HSE06 on r²SCAN geometries run on amorphous indium-gallium oxide (1:5 In:Ga), O atom (bonded to 3 Ga at 1.85 to 1.97 Å), defect-free, quenched sample 5 (remark: such values missed their lab check; a learned potential made the glass; the sign means little, as η is near 1) finished: ¹⁷O quadrupolar coupling constant C_Q = -4.70 MHz